ZnMoN2 (P63mc), interstitial Be by DFT-r2SCAN => binding energy of one added Be atom -1.53 eV, volume that one added Be atom takes up 6.4 Å³, change of the cell's net moment with one Be atom added 0.00 μB
CrZn16Sn15Sb16As16 (P1) by r2SCAN+rVV10 => net moment 0.00 μB/atom
Bi2 Ca1 O9 Ta2 (Cmc2_1, No. 36) by G0W0 with spin-orbit coupling => calculated band gap 4.60 eV
Ba3 O15 Ta5 (P4/mbm, No. 127), (110) facet by DFT-r2SCAN => work function 1.79 eV
In3 La1 (Pm-3m, No. 221) by DFT-r2SCAN => energy of formation -0.59 eV/atom; vs observed: formation enthalpy -209 kJ/mol (AuCu3 type, 298 K, calorimetry)
α-AgGaO2 by r2SCANh => calculated least direct gap 3.23 eV, calculated band gap with spin-orbit coupling 1.88 eV, density 7.32 g/cm³, energy above competing phases -57 meV/atom; vs observed: band gap 2.38 eV (α, delafossite); AgGaO2 (β, Pna21): band gap 2.1 eV
Au1 Mn2 Ti3 (P-3m1, No. 164) by DFT-r2SCAN => net moment 0.41 μB/atom
In31 Nb1 P32 (P-43m, No. 215) by DFT-r2SCAN => calculated band gap 0.49 eV
Cs2AgSbCl6 double perovskite (Fm-3m) by G0W0 from r2SCAN => calculated excess of the least direct gap over the band gap by G0W0, before the exciton 1.17 eV
Co1 Ni2 Ti1 (Amm2, No. 38), (100) facet by RPBE => adsorption energy of O by RPBE -1.085 eV, adsorption energy of OOH by RPBE 2.71 eV, adsorption energy of O less that of OOH by RPBE -3.80 eV
Nd2CoRuSi2 (P-4m2) by DFT-r2SCAN (remark: 4f moments left out) => net moment 0.00 μB/atom
O3 Rb2 V1 (Cmce, No. 64) by r2SCAN+U => density 3.84 g/cm³, energy above competing phases 53 meV/atom
Ba1 F5 Ga1 (P2_12_12_1, No. 19) by DFT-r2SCAN => density 5.14 g/cm³, energy above competing phases -77 meV/atom, cohesive energy 4.82 eV/atom
Co1 Pr2 Sn4 (Amm2, No. 38) by r2SCAN+rVV10 => density 7.69 g/cm³, energy above competing phases 5 meV/atom, states at Fermi level 0.44 per eV per atom
Al2 Cu4 Y1 (I4/mmm, No. 139) by DFT-r2SCAN => root-mean-square Fermi velocity 5.94 10⁵ m/s, plasma frequency along a 5.02 eV, plasma frequency along b 5.02 eV, plasma frequency along c 4.53 eV
Al1 Mg2 Tm3 (Cmmm, No. 65) by DFT-r2SCAN => energy of the cheapest swap of two unlike atoms -0.03 eV